| Crystal | Symmetry | Theory | Result | experiment |
|---|---|---|---|---|
| tetragonal Ti3TcH4 | No. 123 | r2SCAN | density 5.60 g cm⁻³; energy relative to the most stable decomposition products -4 meV/atom; Fermi-level density of states 0.17 per eV per atom | - |
| orthorhombic Li2MgZrO4 | No. 44 | r2SCAN | density 4.04 g cm⁻³; cohesive energy 5.69 eV atom⁻¹ | - |
| orthorhombic LuY2BeB5 | No. 38 | r2SCAN | density 6.15 g cm⁻³; energy relative to the most stable decomposition products 65 meV/atom; cohesive energy 5.79 eV atom⁻¹; Fermi-level density of states 0.37 per eV per atom | - |
| cubic LiCaBi2 | No. 225 | r2SCAN | density 6.93 g cm⁻³; energy relative to the most stable decomposition products 173 meV/atom; cohesive energy 2.61 eV atom⁻¹; Fermi-level density of states 0.45 per eV per atom | - |
| cubic RbCaF3 | - | r2SCAN | density 3.44 g cm⁻³; energy relative to the most stable decomposition products -8 meV/atom; cohesive energy 4.81 eV atom⁻¹ | density 3.429 g/cm³ (cubic perovskite, 298 K, X-ray density) |
| PaCoRuSi2 | I-4m2 | r2SCAN | density 9.61 g cm⁻³; energy relative to the most stable decomposition products 40 meV/atom; cohesive energy 6.11 eV atom⁻¹; Fermi-level density of states 0.66 per eV per atom | - |
| chalcopyrite CuBS2 | - | r2SCAN+rVV10 | density 4.12 g cm⁻³; energy relative to the most stable decomposition products -30 meV/atom; cohesive energy 4.61 eV atom⁻¹ | - |
| cubic RbBH4 | F-43m | r2SCAN | density 2.00 g cm⁻³; energy relative to the most stable decomposition products -120 meV/atom; cohesive energy 3.16 eV atom⁻¹ | RbBH4 (cubic, Fm-3m): density 1.92 g/cm³ |
| baddeleyite-type ScOF | - | r2SCAN | density 3.87 g cm⁻³; energy relative to the most stable decomposition products -42 meV/atom; cohesive energy 6.66 eV atom⁻¹ | - |
| tetragonal YTl6H | No. 129 | r2SCAN+rVV10 | density 10.76 g cm⁻³; energy relative to the most stable decomposition products 52 meV/atom; cohesive energy 2.79 eV atom⁻¹; Fermi-level density of states 0.42 per eV per atom | - |
| tetragonal LiLaO2 | No. 129 | r2SCAN+rVV10 | density 5.70 g cm⁻³; energy relative to the most stable decomposition products 228 meV/atom; cohesive energy 5.75 eV atom⁻¹ | - |
| tetragonal BaCdTlH | No. 129 | rev-vdW-DF2 | density 7.44 g cm⁻³; energy relative to the most stable decomposition products 41 meV/atom; Fermi-level density of states 0.49 per eV per atom | - |
| orthorhombic PN2H | No. 19 | r2SCAN+rVV10 | density 2.63 g cm⁻³; cohesive energy 4.39 eV atom⁻¹ | - |
| trigonal NbSeCl | No. 164 | r2SCAN+D4 | density 5.42 g cm⁻³; energy relative to the most stable decomposition products 30 meV/atom | - |
| cubic LiAu2In | No. 225 | r2SCAN | density 12.20 g cm⁻³; energy relative to the most stable decomposition products 8 meV/atom; cohesive energy 3.14 eV atom⁻¹; Fermi-level density of states 0.25 per eV per atom | - |
| orthorhombic LiCa2AgP2 | No. 62 | r2SCAN | density 3.54 g cm⁻³; energy relative to the most stable decomposition products 30 meV/atom; cohesive energy 3.57 eV atom⁻¹ | - |
| trigonal Ba3O(OH)4 | No. 164 | optB86b-vdW | density 4.17 g cm⁻³; energy relative to the most stable decomposition products 67 meV/atom | - |
| TlCaYSe3 | Imm2 | r2SCAN+rVV10 | density 5.75 g cm⁻³; energy relative to the most stable decomposition products 82 meV/atom; cohesive energy 4.60 eV atom⁻¹ | - |
| RhO2 | Pa-3 | r2SCAN | density 7.89 g cm⁻³; cohesive energy 4.61 eV atom⁻¹; Fermi-level density of states 0.334 per eV per atom | RhO2 (tetragonal, P42/mnm): density 7.2 g/cm³ (298 K) |
| triclinic Hg3Sb2F12 | No. 2 | r2SCAN+D4 | density 6.16 g cm⁻³; energy relative to the most stable decomposition products 54 meV/atom | - |
| tetragonal LiMg2Ni2Sb2 | No. 115 | r2SCAN | density 5.95 g cm⁻³; energy relative to the most stable decomposition products 52 meV/atom; cohesive energy 3.21 eV atom⁻¹; Fermi-level density of states 0.25 per eV per atom | - |
| rhombohedral Li4ThGe2 | No. 166 | r2SCAN | density 5.11 g cm⁻³; energy relative to the most stable decomposition products -36 meV/atom; cohesive energy 3.40 eV atom⁻¹; Fermi-level density of states 0.12 per eV per atom | - |
| orthorhombic InTeCl | No. 58 | r2SCAN+rVV10 | density 4.83 g cm⁻³; energy relative to the most stable decomposition products 1 meV/atom; cohesive energy 3.03 eV atom⁻¹ | - |
| tetragonal AcAuBi2 | No. 139 | r2SCAN+rVV10 | density 11.85 g cm⁻³; energy relative to the most stable decomposition products 83 meV/atom; cohesive energy 3.90 eV atom⁻¹; Fermi-level density of states 0.42 per eV per atom | - |
| hexagonal SnSe | No. 186 | HSE06+D3 | density 6.02 g cm⁻³; energy relative to the most stable decomposition products 102 meV/atom | SnSe (orthorhombic, Pnma): density 6.18 g/cm³ |
| cubic Cu4TiS4 | No. 215 | r2SCAN | density 4.62 g cm⁻³; energy relative to the most stable decomposition products 8 meV/atom; cohesive energy 4.28 eV atom⁻¹ | - |
| rhombohedral SrCeN2 | No. 166 | r2SCAN | density 6.19 g cm⁻³; energy relative to the most stable decomposition products -115 meV/atom; cohesive energy 5.24 eV atom⁻¹ | - |
| rhombohedral K2TaSbO6 | No. 146 | r2SCAN | density 5.14 g cm⁻³; energy relative to the most stable decomposition products 58 meV/atom; cohesive energy 5.22 eV atom⁻¹ | - |
| Zr6CuBi2 | P-62m | r2SCAN | density 8.46 g cm⁻³; energy relative to the most stable decomposition products -36 meV/atom; cohesive energy 5.10 eV atom⁻¹; Fermi-level density of states 0.76 per eV per atom | - |
| AcCuPb | P63/mmc | PBEsol | density 10.17 g cm⁻³; Fermi-level density of states 0.18 per eV per atom | - |
| monoclinic ScBr3(ClO2)2 | No. 5 | r2SCAN | density 2.88 g cm⁻³; energy relative to the most stable decomposition products 282 meV/atom; cohesive energy 2.92 eV atom⁻¹ | - |
| monoclinic MgV5H6 | No. 12 | r2SCAN | density 4.49 g cm⁻³; energy relative to the most stable decomposition products 53 meV/atom; cohesive energy 3.45 eV atom⁻¹; Fermi-level density of states 0.20 per eV per atom | - |